First-principles data

Mo2ZrO8 in No. 164 by r2SCAN+D3(BJ) → conduction-band effective mass 0.85 m0